DFT results

The band of the N-H stretch of weakly hydrogen-bonded NH bonded to two Si (one mode per cell) at the reacting site after the step N-H* + Hf(NMe2)4 → N-Hf(NMe2)3* + HNMe2 on amorphous Si3N4 with 4.3 NH2 and 4.3 NH per nm² (1.2 nm² cell) was studied in r2SCAN+rVV10 (remark: such values missed their lab check in r2SCAN+rVV10; one small patch, and a learned potential made the glass; the product may have lower forms), where its harmonic wavenumber equals 3592 cm-1 and its harmonic wavenumber with D in place of H equals 2628 cm-1.

The ligand transfer F* + SiCl2(CH3)2 → Cl* + SiFCl(CH3)2, which hands Cl to a top Zr atom (originally bonded to 6 F) on (-111) face of β-ZrF4 (surface unit cell of 1.80 nm²) was studied in RPBE//r2SCAN+rVV10 (remark: not checked against measurements), where its adsorption energy before reaction (negative if bound) equals 0.49 eV, its reaction energy (from the separated reactants to the separated products) equals -0.06 eV, its reaction energy (from the separated reactants to the adsorbed products, before desorption) equals 0.41 eV and its desorption energy of the gaseous product equals -0.47 eV.

One extra Cl atom in orthorhombic rhodium silicide (No. 62) (in a Si site, the original Si pushed off it) was studied in PBEsol + defect scattering theory (remark: not checked against measurements; only the initial slope, as a whole at.% may add far less; less reliable, as a host atom has left its site; may depend on the cell's size), where its residual resistivity in the dilute limit (averaged over directions) equals 241 μΩ cm per at.%.

Within r2SCAN molecular dynamics, a primary knock-on gallium atom in hexagonal gallium nitride (No. 186) (wurtzite phase, PKA bonded to 4 N, 192 atoms, T = 0 K, launched ~3° off [10-10] and 59° off the vector to a bonded neighbor, aimed to miss the N atom 3.7 Å ahead by 0.6 Å) is found to have a greatest kinetic energy of any other atom (after a recoil of 35.7 eV) of 4.9 eV, a greatest kinetic energy of any other atom (after a recoil of 42.8 eV) of 5.5 eV, a greatest kinetic energy of any other atom (after a recoil of 46.9 eV) of 6.4 eV and a greatest kinetic energy of any other atom (after a recoil of 51.4 eV) of 7.6 eV.

4H-SiC (P63mc) with In on 0.781% of the C sites (3.8×10²⁰ cm⁻³) (periodic array of neutral dopants, site beside 4 Si (hexagonal), at the undoped r2SCAN lattice, site symmetry 3m, no spin-orbit coupling) was studied in r²SCAN (remark: not checked against measurements; another form is close in energy, and other methods may prefer it), where its share of the conduction band edge on In equals 2.1 % and its spin splitting of the conduction band edge (minority minus majority) equals 0.007 eV.

Within r2SCAN on HSE06 geometries, Tc on In's site in bixbyite In2O3 (Ia-3) (charge +3, spin 1/2, on the In site with 6 O at a mean 2.19 Å, about C2 symmetry, nucleus: Tc with 6 O at 1.78 to 2.18 Å, part of the defect and with the most spin) is found to have a net spin on the atom (in its Voronoi cell) of 0.759 electrons.

one Cr atom on free-standing monolayer 1H-MoS2 with two S vacancies, one in each face and as close as they can be, at 2% biaxial tension (where it lands, in a periodic sheet of 79 atoms) was studied in r2SCAN+rVV10, where its highest filled level relative to the vacuum (on the atom's side) equals -5.43 eV and its lowest empty level relative to the vacuum (on the atom's side) equals -4.76 eV.

a HfS2/CuInP2S6 heterostructure (monolayer on polar monolayer) (√3×√3 on 1×1, 30° twist, polar layer lattice-matched by strain, its polarization P directed away from HfS2, contact at its Cu-free surface) was studied in rev-vdW-DF2 (remark: not checked against measurements; this method probably binds layers somewhat too strongly), where its interlayer binding energy equals 17.32 meV/Å².